Calculated properties

With r²SCAN, we obtain for the 24 In atoms in InGaZnO$_{4}$ in a low-density amorphous state at 5.24 g/cm³ (melt-quench model no. 8, without defects) (remark: not checked against measurements; a learned potential made the glass) a mean initial-state In 1s binding-energy shift (of the 15 bonded to 5 O, relative to the mean of all) of -0.04 eV and a mean initial-state In 1s binding-energy shift (of the 7 bonded to 6 O, relative to the mean of all) of 0.06 eV.
Calculations on the gas-phase dissociation WO2(OH)(OtBu)⁺ → WO(OH)(OtBu)⁺ + O with ωB97M-V//ωB97X-D3(BJ) (remark: not checked against measurements) yield a dissociation energy at 0 K of 4.25 eV.
Calculations on cleavage fracture on (110) planes in platinum dialuminide (PtAl$_{2}$) (Fm$\bar{3}$m) (C1 (fluorite) structure, split between adjacent atomic planes spaced 2.09 Å, Pt and Al in the top layer of each half) with r²SCAN yield a rigid separation energy (at a rigid opening of 0.15 Å) of 0.092 J/m², a rigid separation energy (at a rigid opening of 0.3 Å) of 0.310 J/m², a rigid separation energy (at a rigid opening of 0.45 Å) of 0.595 J/m², a rigid separation energy (at a rigid opening of 0.6 Å) of 0.904 J/m², a rigid separation energy (at a rigid opening of 0.8 Å) of 1.314 J/m² and a rigid separation energy (at a rigid opening of 1.05 Å) of 1.763 J/m².
With HSE06 ΔSCF on r2SCAN geometries, we obtain for a complex of a Ge-on-Si substitution and a C-on-N substitution in beta-silicon nitride (charge +1, on the N site with 3 Si at 1.73 Å, atom: C with 1 N at 1.69 Å, 2 Si at 1.89 to 1.90 Å and 1 Ge at 1.95 Å, part of the defect) (remark: such values missed their lab check) a core-level C 1s binding-energy shift (relative to C on Si's site at charge 0) of -4.36 eV.
With optB88-vdW//rev-vdW-DF2, we obtain for decomposition of adsorbed CH$_{2}$CHC(O)CHCCHC to adsorbed CH$_{2}$CHCO and adsorbed CHCCHC on the Rh(111) surface (remark: not checked against measurements) a reaction energy (each species adsorbed separately) of 0.29 eV.
With CCSD(T)//PBE0-D3(BJ), we obtain for the gas-phase reaction SnH3(OMe) → SnH2 + MeOH (remark: not checked against measurements) an activation enthalpy at 298 K (one step) of 191.2 kJ/mol.
With ωB97M-V//ωB97X-D3(BJ), we obtain for the gas-phase dissociative ionization e⁻ + GaMe2(NHMe) → GaMe2 + NHMe⁺ (rearranged) + 2 e⁻ (remark: not checked against measurements) a thermochemical threshold energy at 0 K of 9.60 eV.
Calculations on the gas-phase dissociative electron attachment e⁻ + ZnH(SiMe3) → ZnH + SiMe3⁻ with r2SCAN-D4//ωB97X-D3(BJ) (remark: not checked against measurements) yield a thermochemical threshold energy at 0 K of 2.00 eV.
Calculations on 1/2[1$\bar{1}$0](111) slip in niobium monocarbide (NbC) (Fm$\bar{3}$m) with PBEsol on r2SCAN geometries (remark: not checked against measurements) yield a unstable stacking fault energy (also relaxed sideways) of 1671 mJ/m².
Calculations on the gas-phase dissociation SiMe3(OH) → SiMe2(OH) + CH3 with r2SCAN-D4//ωB97X-D3(BJ) (remark: not checked against measurements) yield a bond dissociation energy at 0 K of 3.65 eV.
With HSE06 on r2SCAN geometries, we obtain for an O atom (neighbours Ga at 1.85 Å (which has 3 O), Zn at 1.97 Å (4 O), Zn at 2.03 Å (4 O), Zn at 2.04 Å (4 O); 2.83 Å from the defect) at an O vacancy (charge +1; the missing O was bonded to 1 Ga and 2 Zn; nearest metals Ga at 1.7 Å, Zn at 1.9 Å, Zn at 2.0 Å, Ga at 3.1 Å and Zn at 3.2 Å) in amorphous ternary oxide containing gallium and zinc in a mole ratio of 1 to 5 (remark: not checked against measurements; a learned potential made the glass; this form is never the stable one in HSE06) an isotropic ¹⁷O hyperfine coupling of -40.0 MHz, a principal ¹⁷O hyperfine value (smallest in size) of -30.3 MHz, a principal ¹⁷O hyperfine value (middle in size) of -30.6 MHz and a principal ¹⁷O hyperfine value (largest in size) of -59.1 MHz.
With r2SCAN+rVV10//rev-vdW-DF2, we obtain for the reaction of adsorbed CpTiCl3 with adsorbed AlH$_{2}$ to give adsorbed CpTiCl2 and AlH$_{2}$Cl on Al$_{3}$Ti(110) with Al termination (remark: this method puts whole depositions too far uphill; may include the slab's own magnetism) a reaction energy (each species adsorbed separately) of -1.24 eV.
With rev-vdW-DF2, we obtain for cubic zinc nitride (remark: not checked against measurements) a harmonic enthalpy of formation at 298 K (from solid Zn and N2 gas at 1 bar) of 0.030 eV/atom.
Calculations on dissociative ionization of gaseous Mo(CO)₂(NH₃) to Mo(CO)₂⁺ + NH₃ + 2e⁻ by electron impact with PBE0-D3(BJ)//ωB97X-D3(BJ) (remark: not checked against measurements; a ground state's spin is unsure) yield a thermochemical threshold energy at 0 K of 8.31 eV.
Calculations on the gas-phase dissociative ionization e⁻ + InBr3(OMe2) → InBr3 + Me2O⁺ + 2 e⁻ with PBE0-D3(BJ)//ωB97X-D3(BJ) (remark: not checked against measurements) yield a thermochemical threshold energy at 0 K of 10.48 eV.
Calculations on an ordered substitutional alloy with Ge occupying 1/8 of the Al sites in aluminum nitride (AlN) (P6$_{3}$mc) (wurtzite, charge-neutral Al$_{7}$GeN$_{8}$ supercell, space group P3m1, uniaxial tension along [0001], other stress components relaxed) with GGA-PBEsol yield a true tensile stress (at 1% tensile strain) of 2.52 GPa, a true tensile stress (at 2.5% tensile strain) of 6.47 GPa, a true tensile stress (at 5% tensile strain) of 13.1 GPa, a true tensile stress (at 7.5% tensile strain) of 19.5 GPa, a true tensile stress (at 10% tensile strain) of 24.9 GPa and a true tensile stress (at 12.5% tensile strain) of 29.2 GPa.
Calculations on the surface reaction Al(CH$_{3}$)$_{3}$F_ads → Al(CH$_{3}$)$_{3}$_ads + F_ads on single-crystal Mo(111) with harmonic transition-state theory on optB88-vdW//rev-vdW-DF2 (remark: the same calculation in rev-vdW-DF2 missed its lab check on barriers; the saddle is mainly another motion than the bond's breaking) yield a log10 of the forward rate constant in s⁻¹ (200 °C) of 9.6, a log10 of the forward rate constant in s⁻¹ (300 °C) of 10.0, a log10 of the forward rate constant in s⁻¹ (400 °C) of 10.4 and a log10 of the backward rate constant in s⁻¹ (300 °C, per site at unit coverages) of 2.2.
Calculations on the reaction H* + H* → H2(g) (recombinative desorption) at neighbouring atoms of two dimers in one row (Ge-H and Ge-H) on otherwise clean Ge(001)-2×1 under −1.5% in-plane strain (lateral cell area of 2.48 nm²) with transition-state theory on r2SCAN+rVV10 (remark: this method missed its lab check on barriers) yield a log10 of the rate constant of crossing the barrier in s⁻¹ (300 °C) of 1.0, a log10 of the rate constant of crossing the barrier in s⁻¹ (400 °C) of 2.9 and a log10 of the rate constant of crossing the barrier in s⁻¹ (500 °C) of 4.2.
Calculations on breakdown of RuCl₂(CO)₂* into RuCl₂(CO)* and CO* on an Ru(0001) surface carrying a preadsorbed Cl layer of 5.9 atoms per nm² (1.02 nm² surface supercell) with rev-vdW-DF2 (remark: this method missed its lab check on clean surfaces' barriers; the barrier may be too high, as the path starts above the reactants' lowest state; the saddle has no imaginary mode on a rigid slab; the barrier may be too low, as DFT didn't follow the whole path; an earlier saddle may be higher) yield an activation barrier from the adsorbed reactant of 1.09 eV and an energy of the transition state less that on the clean surface, both relative to the gas of 3.02 eV.
Calculations on the reaction O-H* + Hf(NMe2)4 → O-Hf(NMe2)3* + HNMe2 (Hf(NMe2)4 = tetrakis(dimethylamido)hafnium) at a full inhibitor layer of acetic acid (bound by AcOH + OH* → C2H3O2* + H2O; 0.7 per nm²) on methylated amorphous SiO2 (a model of SiOCH), with 2.8 Si-CH3 and 1.4 OH per nm² (1.45 nm² cell, gas at 10 Pa) with transition-state theory on rev-vdW-DF2//r2SCAN+rVV10 (remark: not checked against measurements; from a constrained structure, not a true saddle; one patch of a glass that a learned potential made; the slab may have a lower form; the top may be a constrained point on the way into the layer; with estimated vibrations) yield a Arrhenius activation energy of the reaction from the adsorbed state (250 °C) of 0.55 eV, a log10 of the rate constant of the reaction from the adsorbed state in s⁻¹ (250 °C) of 4.6, a log10 of the reverse rate constant in s⁻¹ (250 °C) of 0.5 and a log10 of the reaction probability per collision (250 °C) of -8.7.
Calculations on AlN (wurtzite), Ga content 8.33% and Y content 8.33% of cation sites (zero pressure, one Al$_{40}$Ga$_{4}$Y$_{4}$N$_{48}$ SQS) with r2SCAN+rVV10 yield a mean Born effective charge of Al (perpendicular to c) of 2.56 e, a mean Born effective charge of Al (along c) of 2.70 e, a mean Born effective charge of Ga (perpendicular to c) of 2.59 e, a mean Born effective charge of Ga (along c) of 2.72 e, a mean Born effective charge of Y (perpendicular to c) of 3.19 e and a mean Born effective charge of Y (along c) of 3.29 e.
With GGA-PBEsol, we obtain for ZrMoSi (Pnma) (r²SCAN geometry, b < a < c setting) a mean Fermi velocity of 3.63 ×10⁵ m/s.
With r2SCAN+rVV10//rev-vdW-DF2, we obtain for the reaction Me-amd* → CH3NC(CH3)NCH2* + H* on Ni-terminated δ-Ni2Si(100) (axes b < a < c) (Me-amd: N,N'-dimethylacetamidinate) (remark: not checked against measurements) a reaction energy (each species adsorbed separately) of 0.16 eV.
Calculations on a complex of C in an interstitial position and an Al substitutional in diamond cubic silicon (Fd$\bar{3}$m) (charge 0, C2v symmetry, atom: the defect's C, with 2 Si and 1 Al as neighbours) with r²SCAN yield a single-atom (Einstein) wavenumber (stiffest axis, with all other atoms held) of 872 cm-1, a single-atom (Einstein) wavenumber (middle axis, with all other atoms held) of 657 cm-1 and a single-atom (Einstein) wavenumber (softest axis, with all other atoms held) of 268 cm-1.